Simulation summary

r2SCAN run on α-quartz SiO2 (P3221), Al on Si's site next to S on O's site, in its lowest form at each charge (remark: the supercell may bias an open shell's anisotropy; not checked against measurements) finished: slope of the formation energy with tensile biaxial strain in the (001) plane (charge 0) = -99 meV/%, slope of the formation energy with tensile strain under uniaxial stress along [100] (charge 0, minimum over orientations) = -77 meV/%, slope of the formation energy with tensile strain under uniaxial stress along [100] (charge 0, maximum over orientations) = -5 meV/%
r2SCAN on HSE06 geometries run on sapphire (Al2O3), Ca_Al defect, charge 0, spin 1/2, about C1 symmetry, nucleus: O with 3 Al at 1.86 to 1.96 Å, 1 O at 2.12 Å and 1 Ca at 2.15 Å, with the most spin (remark: in a test radical the isotropic part was over 25% off the all-electron value) finished: isotropic ¹⁷O hyperfine coupling a = -83.7 MHz, axial ¹⁷O hyperfine coupling b (A∥ = a + 2b) = -71.4 MHz
PBEsol run on ZrSiO4 (I41/amd), N migration by the interstitial mechanism, path: the lowest for long-range travel, charge +3 (remark: not checked against measurements) finished: lowest principal value of the saddle's elastic dipole less the ground state's orientation average (positive if it expands the crystal) = -2.1 eV, middle principal value of the saddle's elastic dipole less the ground state's orientation average (positive if it expands the crystal) = 3.7 eV, highest principal value of the saddle's elastic dipole less the ground state's orientation average (positive if it expands the crystal) = 7.4 eV
rev-vdW-DF2 run on the reaction AlH3Cl* + ZrCl3* → ZrHCl3* + AlH2Cl* on Al-terminated D023-ZrAl3(110) (remark: this method missed its lab check) finished: activation barrier from the separately adsorbed reactants = 0.12 eV
optB88-vdW//rev-vdW-DF2 run on the reaction BH3* → BH2* + H* on Ir(111) precovered with 7.8 Cl per nm², 1.03 nm² cell (remark: the same calculation in rev-vdW-DF2 missed its lab check on clean surfaces' barriers; the layer rearranges into a higher form than its reference, and a lower one may exist; the search may have missed a lower arrangement of the layer; the saddle is mainly another motion than the bond's breaking; further bonds break past the saddle) finished: activation barrier from the adsorbed reactant = 0.11 eV
rev-vdW-DF2 run on C2H4 on Al/Cu-terminated η2-CuAl(001) (axis setting b < c < a) finished: shortest bond from adsorbate C to surface Al = 2.02 Å, C-H bond length within the adsorbate = 1.11 Å, C-C bond length within the adsorbate = 1.53 Å
ωB97M-V//r2SCAN+rVV10 run on α-AlF3(01-12) with one extra AlF3 formula unit, ligand transfer F* + TiCl4 → Cl* + TiFCl3, which hands Cl to the added Al atom (originally bonded to 5 F; already with 2 Cl in place of as many F), A = 1.92 nm² per surface cell (remark: r2SCAN+rVV10 missed its lab check on barriers; a higher saddle may lie on the way; a lower path may exist; other bonds change too; the barrier may be largely the molecule's release from another site; the product has a lower form) finished: overall barrier (largest rise from any state to a later one, desorption included) = 2.45 eV
ωB97X-D3(BJ) run on transition state of the gas-phase ligand exchange Co(acac)2 + SiCl4 → Co(acac)Cl + SiCl3OC(CH3)(CHC(CH3)(O)), quartet path, step 2 of 2; acac: acetylacetonate finished: magnitude of the imaginary frequency = 74 cm-1, total Hirshfeld charge on the first reactant's atoms = 0.23 e, net spin population on the first reactant's atoms = 2.92
transition-state theory on RPBE with PBEsol's prefactor run on lone Sn adatom at a step of Ta(110) whose edge runs along a close-packed row (remark: the same calculation in r2SCAN+rVV10 missed its lab check on barriers) finished: rate per path of hopping on the terrace (25 °C) = 3.9e+08 s⁻¹, rate per path of hopping on the terrace (100 °C) = 2e+09 s⁻¹, rate per path of hopping on the terrace (250 °C) = 1.3e+10 s⁻¹, rate per path of hopping on the terrace (400 °C) = 3.7e+10 s⁻¹
HSE06 on r2SCAN+rVV10 geometries run on α-PbO2-type TiO2 supercell of 16 formula units with 1 Ti replaced by La and another 1 by V, lowest in energy of the arrangements tried, cell shape and volume relaxed (remark: the same calculation in r2SCAN+rVV10 missed its lab check; the rutile cell is partly reconstructed; the rutile cell can't hold a distortion that may lower it; the α-PbO2-type cell is partly reconstructed; these methods wrongly put other TiO2 phases below rutile; the α-PbO2-type cell's phonons weren't tested) finished: energy relative to the rutile phase = -32.2 meV per formula unit
optB86b-vdW on r2SCAN geometries run on Ru2Al3 (#139), K in solid solution, chemical potentials bounded by the elemental phases or spontaneous vacancy formation, competing compounds not considered (remark: the same calculation in r2SCAN missed its lab check; may not be converged with the cell's size; this route is in doubt) finished: equilibrium activation energy of diffusion by Ru vacancies, from its most stable site (Ru-rich) = 5.68 eV, equilibrium activation energy of diffusion by Ru vacancies, from its most stable site (Al-rich) = 2.85 eV
PBEsol run on C diffusion along the coincidence interface of Ir(111) with N-terminated wurtzite AlN(000-1), domain-matched at 4:3 surface unit cells, 30° twist, AlN carrying strains of 1% and 1% (remark: the same calculation in r2SCAN missed its lab check; an idealized interface) finished: migration barrier of the interstitial C (along [-101]) = 1.11 eV, migration barrier of the interstitial C (along [1-21]) = 1.11 eV
r2SCAN+rVV10 run on otherwise uncovered (110) surface of InSb, reaction CH3* + H* → CH4(g) (recombinative desorption) at two top atoms that face each other across a trough (In-CH3 and Sb-H), lateral cell area of 1.80 nm² finished: Bader charge of the reacting In atom at the transition state = 0.64 e, Bader charge of the reacting Sb atom at the transition state = -0.34 e, Bader charge of the reacting H atom at the transition state = -0.01 e, Bader charge of the reacting C atom at the transition state = -0.39 e
r2SCAN on r2SCAN+rVV10 geometries run on hydroxylated bixbyite In2O3(111) surface with 3.4 bridging OH groups per nm², surface In atom (bonded to 5 O, and to N of the adsorbate; 1.3 Å below the adsorbate-free surface's top heavy atom) beside the adsorbed product of the step O-H* + SiH2(NEt2)2 → O-SiH2(NEt2)* + HNEt2, surface coverage 0.56 nm⁻² (remark: the product may have lower forms) finished: Bader charge of In (ground state) = 1.90 e, Bader charge of In (with the core hole, counting its charge) = 2.30 e
binary-encounter-Bethe (BEB) theory on G0W0 levels//ωB97X-D3(BJ) run on gaseous PH2(CF3), name: (trifluoromethyl)phosphine (remark: not checked against measurements) finished: electron energy at the peak of the ionization cross section = 95 eV
r2SCAN ΔSCF on r2SCAN+rVV10 geometries run on bare NiSi(010), in the setting Pnma, whose b is the shortest axis, N atom (bonded to 2 C and Zr, and to Si of the surface; one of 2 alike) of intact adsorbed ZrCp(NMe2)3, coverage 0.44 per nm² (remark: not checked against measurements; the thin slab distorts; the surface is metastable, as it has a lower form; partly dissociated, with a bond stretched by over 18%) finished: core-level N 1s binding-energy shift (relative to N bonded to 2 C and Zr in gaseous ZrCp(NMe2)3, a mean over 3 such atoms, after adding the adsorbate-free surface's work function) = 0.86 eV, initial-state part of the N 1s shift (relative to N bonded to 2 C and Zr in gaseous ZrCp(NMe2)3, a mean over 3 such atoms, after adding the adsorbate-free surface's work function) = 2.85 eV, final-state (screening) part of the N 1s shift (relative to N bonded to 2 C and Zr in gaseous ZrCp(NMe2)3, a mean over 3 such atoms, after adding the adsorbate-free surface's work function) = -1.99 eV
HSE06 on r2SCAN+rVV10 geometries run on w-GaN:Dy with Dy at 4.17% of cation sites, 0 GPa, one Ga46Dy2N48 quasirandom supercell, lowest of the unconstrained ferroelectric switching paths found, 48 formula units (remark: 4f levels left out) finished: computed band gap (at the transition state) = 3.03 eV
r2SCAN-D4/SMD//B3LYP-D4 run on the aqueous cleavage of the Si-O bond of SiF3-OAl(OH)2(H2O) (a cluster model of a silicate of Al) by water (helped by H3PO4), 3 further explicit waters, etchant at 1 mol/L, associative path (remark: this method missed its lab check; the change with temperature is unreliable; the metal has fewer neighbors than in many solids, so may react far more easily than its film; the metal may hold too few waters; forms with a further bridge, which can be much lower, were left out) finished: log10 of the Eyring rate per bond in s⁻¹ (80 °C, 1 mol/L of etchant) = 5.1, log10 of the Eyring rate per bond in s⁻¹ (160 °C, 1 mol/L of etchant) = 6.2
r2SCAN run on wurtzite BeO (#186), Sc_Be defect (remark: the spin is unsure) finished: unpaired electrons (charge +1) = 0.0, unpaired electrons (charge 0) = 1, unpaired electrons (charge -1) = 2, unpaired electrons (charge -2) = 1, unpaired electrons (charge -3) = 0.0, local moment on the Sc atom (charge 0, in its PAW sphere) = 0.76 μB
PBEsol on r2SCAN+rVV10 geometries run on shorted capacitor with Ta-ended TaN(111) electrodes on both sides of monoclinic (P21/c) ZrO2 (001), 8 cation planes thick, clamped to the polar phase's lattice, twofold axis a along the polar phase's long axis, rock-salt TaN strained to fit the film, abrupt single-domain model (remark: not checked against measurements; a band edge may be pinned at the Fermi level; an electrode reconstructed in the reference capacitor) finished: part of the energy relative to the polar capacitor that comes from the two interfaces and the field = 0.10 J/m²
r2SCAN+rVV10 run on fluorinated monoclinic HfO2(-111), with 18.3 F per nm², surface O atom (bonded to 3 Hf; 3.2 Å below the adsorbate-free surface's top heavy atom) beside intact adsorbed AlMe2(OiPr), coverage 0.76 per nm² (remark: the surface is metastable, as it has a lower form; a bond of the surface opens) finished: shortest bond length O-Hf = 2.03 Å, longest bond length O-Hf = 2.11 Å
r2SCAN run on Ta interface diffusion at the Rh(111) ∥ α-quartz SiO2(0001) CSL interface (O-terminated), domain-matched at 13:4 surface unit cells, 13.9° twist, SiO2 carrying strains of -1.5% and -1.5% (remark: this method missed its lab check; an idealized interface) finished: migration barrier of the pair of substitutional Ta and a vacancy on Rh sites (along [-101]) = 2.72 eV, migration barrier of the pair of substitutional Ta and a vacancy on Rh sites (along [1-21]) = 2.72 eV
TASK run on interstitial H near the β-Ga2O3(010)/a-SiO2 interface, 0.6 Å inside a-SiO2 from interface 2, coordinated by 1 O (q = +1) or 1 Ga (q = -1) (remark: one site in one model; the same calculation in HSE06 missed its lab check) finished: effective correlation energy U (charge 0) = -4.29 eV
PBEsol run on lithium and aluminum co-doped zinc blende ZnO, 8.33 at.% Li and 8.33 at.% Al on the cation sublattice, zero stress, one Zn40Li4Al4O48 special quasirandom structure (SQS) (remark: not checked against measurements) finished: energy relative to the wurtzite phase = -4.2 meV per formula unit